Computed values

hydroxylated (101) face of α-cristobalite SiO₂ with 4.9 OH nm⁻² present as single silanols, band of the O-H stretch of weakly hydrogen-bonded OH bonded to Al and Si (one mode per cell) at the reacting site before the step Al-O-H* + HfCl4 → Al-O-HfCl3* + HCl (earlier: AlMe3 monomer binds at O-H and loses Me as CH4, then H2O replaces the grafted group's Me with OH, releasing CH4 (twice)), computational cell 1.6 nm² in area by rev-vdW-DF2 (remark: not checked against measurements) → surface-normal component of the infrared intensity per cell 1.1 km/mol
GaN (gallium nitride), Mo(Ga) defect, charge +1, spin 1, about C3v symmetry, nucleus: Ga with 4 N at 1.93 to 1.98 Å, 3.24 Å from the atom with the most spin, mean of 6 alike by HSE06 → CQ(⁶⁹Ga) 13.6 MHz, nuclear quadrupole coupling asymmetry η 0.43, integrated spin magnetization in the atom's Voronoi volume 0.012 electrons, s contribution to the site's PAW-sphere spin magnetisation 0.004 electrons, Np↑ − Np↓ in the atom's PAW sphere 0.008 electrons, d contribution to the site's PAW-sphere spin magnetisation 0.001 electrons
W₂N (ditungsten nitride) [I4₁/amd, tetragonal], Siᵢ defect by r2SCAN → Bader charge on Si -0.08 e, local magnetic moment on Si 0 Bohr magnetons, Ω_rel 22.0 Å³, shortest silicon-tungsten distance 2.23 Å, shortest silicon-nitrogen distance 2.83 Å
clean Mo(110), F atom (bonded to Si, and to Mo of the surface) of intact adsorbed SiF2, coverage = 0.89/nm2 by RPBE ΔSCF on r2SCAN+rVV10 geometries (remark: not checked against measurements) → F 1s binding energy shift relative to F bonded to Si in gas-phase SiF₂ (work function of the adsorbate-free surface added) -3.40 eV
amorphous multicomponent oxide with In, Ga and Zn cations in a mole ratio of 1:1:4, O atom (neighbours Ga at 1.87 Å (which has 5 O), Zn at 2.02 Å (4 O), Ga at 2.10 Å (5 O), In at 2.25 Å (5 O)), quenched sample no. 6, free of defects, convolved with a 1 eV broadening function, energies calibrated on the observed peak of ZnO by r2SCAN with half a core hole (remark: not checked against measurements; a learned potential made the glass) → cross section at the 1st of 2 maxima in the O K-edge NEXAFS spectrum 0.83 Mb, X-ray absorption cross-section σ at the 2nd of 2 O K-edge peaks 1.13 Mb
zinc-blende GaAs [F-43m], interstitial Pt, charge +1, spin 1/2, about C1 symmetry, nucleus: As with 4 Ga at 2.45 to 2.46 Å, 3.77 Å from the atom with the most spin by HSE06 (remark: rough, as it's sensitive to the k-mesh) → arsenic-75 quadrupolar coupling constant CQ 8.94 MHz, nuclear quadrupole coupling asymmetry η 0.45
4H-silicon carbide, diffusion of Si-site S via Si vacancies, path: the lowest for long-range travel within one plane, charge +1 by DD-r2SCAN (remark: a rival form or path lies close; the supercell may bias an open shell's anisotropy; not checked against measurements) → lowest principal component of the activation elastic dipole tensor, transition state minus the orientation average of the ground state (positive if the crystal expands) -1.1 eV, intermediate principal value of the saddle-point elastic dipole tensor relative to the orientation-averaged ground state (positive = expansive) 5.2 eV, ΔP_max, largest principal elastic dipole of the transition state after subtracting the orientation-averaged ground-state dipole (positive for dilatation of the crystal) 31.3 eV
beta-gallium oxide [C2/m, monoclinic], Mg(Ga)–Zn(Ga), charge -1, spin 1/2, on the Ga site with 4 O at a mean 1.84 Å and the Ga site with 6 O at a mean 2.00 Å, about C1 symmetry, nucleus: Ga with 4 O at 1.81 to 1.88 Å, 1.88 Å from the atom with the most spin by PBEsol on HSE06 geometries → CQ(⁶⁹Ga) 19.0 MHz, integrated spin magnetization in the atom's Voronoi volume -0.004 electrons
cubic diamond (carbon), Al(C)–N(C), most stable geometry for each charge state by HSE06 (remark: a charge isn't stable at this strain) → change in defect formation energy at -2% biaxial strain in the (001) plane, most favorable orientation, charge state +1, Fermi level at the VBM 997 meV, change in defect formation energy at +2% biaxial strain in the (001) plane, most favorable orientation, charge state +1, Fermi level at the VBM -791 meV, formation enthalpy change of the defect in charge state +1 with uniaxial loading along [110] to +1% strain, preferred orientation, Fermi energy at the valence-band edge -215 meV
TiN (titanium nitride) [Fm-3m, cubic], cleavage along a (100) plane doped with B at N sites, 2.79 B/nm² (1 per 4 in-plane primitive cells), charge-neutral cell, cleaved between planes 2.12 Å apart, Ti and N in the outermost layer of both faces by r2SCAN → traction at a rigid opening displacement of 2.2 Å 2.81 GPa
amorphous In-Ga-O with In:Ga = 2:1, O atom (bonded to 2 In and 1 Ga at 1.84 to 2.18 Å), pristine, quenched model 6 by LAK on r2SCAN geometries (remark: such values missed their lab check; a learned potential made the glass; the sign means little, as η is near 1) → C_Q (e²qQ/h) of ¹⁷O -3.68 MHz
free-standing wurtzite (P6_3mc) GaN(10-10) slab with 6 cation layers, p(2×1), clean surfaces, 1 Al on Ga sites per 33 Å², dopants in the central layers by PBEsol on r2SCAN+rVV10 geometries (remark: not checked against measurements) → solution energy (taking up wurtzite AlN and giving off wurtzite GaN) 0.037 eV per Al, absolute difference in vacuum-level step between the doped and undoped films 0.01 eV
reaction AlH3(N(CH3)3)* → AlH3* + N(CH3)3* on Al-terminated θ-CuAl2(001) precovered with 1.1 hfac per nm², 1.83 nm² cell, hfac: hexafluoroacetylacetonate by harmonic transition-state theory on RPBE//rev-vdW-DF2 (remark: the saddle has no imaginary mode on a rigid slab; may be too fast, as any rise to the separated fragments isn't counted) → log10 of the rate constant of the forward reaction in s⁻¹ at 200 °C 3.5, log10 of the rate constant of the forward reaction in s⁻¹ at 300 °C 5.2, log10 of the rate constant of the forward reaction in s⁻¹ at 400 °C 6.5, common logarithm of the reaction probability per surface collision from the gas phase at 300 °C, layer blocking not included -4.6
Si-O bond rupture in the Si(CH₂OH)(OH)₂-OSiH₃ model cluster by water in aqueous solution, representing a low-k film or a silane monolayer, in neat water with 3 additional explicit waters, associative route by r2SCAN-D4/SMD//B3LYP-D4 (remark: this method missed its lab check; the change with temperature is unreliable) → log10 of the reaction rate per bond in 1/s from the Eyring equation for pure water at 80 °C 1.6, log10 of the reaction rate per bond in 1/s from the Eyring equation for pure water at 160 °C 1.8
O₃-adsorbed hydroxylated m-ZrO₂ (001) surface, 7.5 bridging OH groups/nm², intact molecule, surface coverage 0.93 nm^-2 by r2SCAN+rVV10 → minimum O-Zr distance between adsorbate O and surface Zr 2.47 Å, shortest hydrogen bond donated by surface O-H groups, H···O distance 2.15 Å, largest adsorption-induced change in O-O bond length 0.040 Å
gaseous GaMe(tBu), name: (tert-butyl)(methyl)gallium by binary-encounter-Bethe (BEB) theory on Hartree-Fock orbitals with an ωB97M-V threshold (remark: this method missed its lab check) → peak total electron-impact ionisation cross-section 17.2 Å²